First-principles data

TlPb (space group R-3m); PBE; theoretical density 10.84 g/cm^3; mean distance to the closest neighbouring atom 3.538 Å; length of lattice vector a 3.553 Å; cell parameter along the c axis 17.30 Å; ⟨dNN⟩ (Tl site, 12-fold coordination) 3.545 Å
Ni2OSCl2 (space group Pmm2); rev-vdW-DF2; theoretical density 3.901 g/cm^3; mean distance to the closest neighbouring atom 2.143 Å; length of lattice vector a 3.177 Å; unit-cell parameter b 4.345 Å; cell parameter along the c axis 7.287 Å; ⟨dNN⟩ (Cl site, 2-fold coordination) 2.247 Å
ilmenite-type magnesium titanate; PBE; theoretical density 3.797 g/cm^3; mean distance to the closest neighbouring atom 1.913 Å; length of lattice vector a 5.096 Å; cell parameter along the c axis 14.02 Å; shortest Ti–X distance (X any atom) 1.875 Å; vs experiment: density 3.85 g/cm³ (hexagonal, 298 K), a = 5.054, c = 13.898 Å (geikielite, ilmenite type, 299 K, X-ray diffraction)
ordered Hf0.375Zr0.625N (space group P-6m2), P-6m2 configuration, 12% heteroatomic pairs; r2SCAN; theoretical density 9.661 g/cm^3; mean distance to the closest neighbouring atom 2.275 Å; length of lattice vector a 3.166 Å; cell parameter along the c axis 21.85 Å
SnZn3Hf4O12 (space group Im-3), +0.8% uniaxial strain along [110]; PBEsol; theoretical density 8.593 g/cm^3; mean distance to the closest neighbouring atom 2.079 Å; distance from oxygen to the closest atom in its first coordination shell 2.020 Å; first-shell O bond distance (max.) 2.079 Å; ⟨ε⊥⟩ -0.264 %
CaCdGeSe3 (space group P-6); PBE; theoretical density 4.711 g/cm^3; mean distance to the closest neighbouring atom 2.707 Å; length of lattice vector a 7.037 Å; cell parameter along the c axis 3.797 Å; ⟨dNN⟩ (Cd site, 6-fold coordination) 2.877 Å
Hf3Co3Ge2Si (space group P-62m); PBEsol; theoretical density 11.35 g/cm^3; mean distance to the closest neighbouring atom 2.497 Å; length of lattice vector a 6.296 Å; cell parameter along the c axis 3.775 Å; ⟨dNN⟩ (Hf site, 15-fold coordination) 2.936 Å
Ca2Zn3O5 (space group R3m); PBEsol; theoretical density 4.263 g/cm^3; mean distance to the closest neighbouring atom 2.009 Å; length of lattice vector a 3.394 Å; cell parameter along the c axis 41.73 Å; ⟨dNN⟩ (Ca site, 4-fold coordination) 2.174 Å